- TaFeRhZn in #216, (1 1 0) slab, 10.6 Å thick layer: DFT-r2SCAN density of states N(E) averaged over approximately EF ± 0.2 eV 0.546 states/eV per atom, spin polarization near the Fermi level -16.25 %, max. atomic spin moment ms 2.580 μB
- CoSn4 in #142, (0 0 1) slab, 5.8 Å thick layer: DFT (LDA) (remark: doubtful) density of states N(E) averaged over approximately EF ± 0.2 eV 0.778 states/eV per atom
- gadolinium monosilicide, (010) surface slab, ~8 Å thick, outermost Gd replaced by Zr: DFT-r2SCAN density of states N(E) averaged over approximately EF ± 0.2 eV 0.451 states/eV per atom, spin polarization near the Fermi level 8.45 %, max. atomic spin moment ms 7.144 μB
- Ca2Ag in Pnma, (110) surface, 3.5 Å film: DFT-r2SCAN (remark: doubtful) density of states N(E) averaged over approximately EF ± 0.2 eV 0.762 states/eV per atom
- IrCo3 in P-6m2, (11-20) surface, 3.9 Å film: DFT-PBEsol density of states N(E) averaged over approximately EF ± 0.2 eV 1.379 states/eV per atom, spin polarization near the Fermi level -44.52 %, max. atomic spin moment ms 1.957 μB
- HfTi4C2N3 in #107, (1 1 0) slab, 8.6 Å thick layer: HISS density of states N(E) averaged over approximately EF ± 0.2 eV 0.231 states/eV per atom
- LaRh2Si2N in #139, (1 0 0) slab, 8.0 Å thick layer: DFT-HSE06 density of states N(E) averaged over approximately EF ± 0.2 eV 0.277 states/eV per atom
- Mg4AgIn5, (110) surface slab, ~9 Å thick, outermost In replaced by Sn: TM density of states N(E) averaged over approximately EF ± 0.2 eV 0.383 states/eV per atom
- TiV3 in #63, (0 0 1) slab, 4.2 Å thick layer: r2SCAN+rVV10 density of states N(E) averaged over approximately EF ± 0.2 eV 1.046 states/eV per atom
- BaHfAu2Ga2 in P-6m2, (11-20) surface, 8.9 Å film: DFT-r2SCAN density of states N(E) averaged over approximately EF ± 0.2 eV 0.660 states/eV per atom
- WTaAs3 in #12, (0 0 1) slab, 8.0 Å thick layer: vdW-DF3-opt1 density of states N(E) averaged over approximately EF ± 0.2 eV 0.547 states/eV per atom
- IrCo2Cu2Al5 in C2/m: DFT-PBEsol density of states N(E) averaged over approximately EF ± 0.2 eV 0.461 states/eV per atom, G_VRH 80.34 GPa, VRH Young's modulus 206.5 GPa, Poisson's ratio (Hill) 0.285, polycrystalline P-wave velocity 6.130 km s⁻¹, transverse wave speed cT in a polycrystalline solid 3.361 km s⁻¹
- Y2RhPd in #225, (1 1 0) slab, 9.7 Å thick layer: DFT-HSE06 density of states N(E) averaged over approximately EF ± 0.2 eV 0.486 states/eV per atom
- TaCoNi in #107, (1 0 0) slab, 7.8 Å thick layer: DFT-r2SCAN density of states N(E) averaged over approximately EF ± 0.2 eV 0.565 states/eV per atom, spin polarization near the Fermi level 2.17 %, max. atomic spin moment ms 1.396 μB
- MgGa5 in #12: DFT (LDA) density of states N(E) averaged over approximately EF ± 0.2 eV 0.350 states/eV per atom
- Sc4IrCu2In in R-3m, (11-20) surface, 7.0 Å film: DFT-HSE06 density of states N(E) averaged over approximately EF ± 0.2 eV 0.604 states/eV per atom
- Pd3Te4 in #166, (10-11) slab, 10.5 Å thick layer: v2-sregTM density of states N(E) averaged over approximately EF ± 0.2 eV 0.585 states/eV per atom
- Zr3Ta2C5, (100) surface slab, t_film ≈ 14 Å, surface ∥ parent {211}_cubic: DFT-HSE06 density of states N(E) averaged over approximately EF ± 0.2 eV 0.290 states/eV per atom
- BaPdSn3, (100) surface slab, ~10 Å thick, outermost Pd replaced by Pt: DFT (LDA) (remark: doubtful) density of states N(E) averaged over approximately EF ± 0.2 eV 0.479 states/eV per atom
- Pd8InSn2 in Immm, (001) surface, 12.1 Å film: DFT-HSE06 density of states N(E) averaged over approximately EF ± 0.2 eV 0.271 states/eV per atom
- Co2PtTe6 in #162, (11-20) slab, 10.0 Å thick layer: HSE03 density of states N(E) averaged over approximately EF ± 0.2 eV 0.566 states/eV per atom
- La5SnTe4 in I4/m, (110) surface, 14.4 Å film: DFT (LDA) density of states N(E) averaged over approximately EF ± 0.2 eV 0.531 states/eV per atom
- YScAs in #129, (1 0 0) slab, 4.1 Å thick layer: DFT (LDA) density of states N(E) averaged over approximately EF ± 0.2 eV 1.735 states/eV per atom
- Ti3Rh in #63, (0 0 1) slab, 4.4 Å thick layer: DFT-HSE06 density of states N(E) averaged over approximately EF ± 0.2 eV 0.863 states/eV per atom
- CoPt3, (111) surface slab, ~11 Å thick, outermost Co replaced by Ti: DFT (LDA) density of states N(E) averaged over approximately EF ± 0.2 eV 1.478 states/eV per atom, spin polarization near the Fermi level -30.55 %, max. atomic spin moment ms 1.928 μB
- AuZn in #198, (0 0 1) slab, 7.5 Å thick layer: DFT-HSE06 (remark: doubtful) density of states N(E) averaged over approximately EF ± 0.2 eV 0.241 states/eV per atom
- La2Ni3Si2, (001) surface slab, slab thickness of about 12 Å, surface indexed in the ordered cell: optB88-vdW density of states N(E) averaged over approximately EF ± 0.2 eV 0.686 states/eV per atom
- Ca3RhCu in Pmmn, (001) surface, 12.9 Å film: r2SCAN+SOC density of states N(E) averaged over approximately EF ± 0.2 eV 0.372 states/eV per atom
- TaMn2Ge in #225, (1 1 0) slab, 8.3 Å thick layer: DFT-HSE06 density of states N(E) averaged over approximately EF ± 0.2 eV 0.296 states/eV per atom, spin polarization near the Fermi level -22.18 %, max. atomic spin moment ms 4.020 μB
- Sr2AgZn in #123, (1 1 0) slab, 5.4 Å thick layer: DFT-r2SCAN density of states N(E) averaged over approximately EF ± 0.2 eV 0.916 states/eV per atom
- ZrTiMn4 in P-3m1, (10-10) surface, 12.4 Å film: DFT-r2SCAN density of states N(E) averaged over approximately EF ± 0.2 eV 1.127 states/eV per atom
- TiMo in Pmmn, (100) surface, 8.9 Å film: DFT-PBEsol density of states N(E) averaged over approximately EF ± 0.2 eV 1.437 states/eV per atom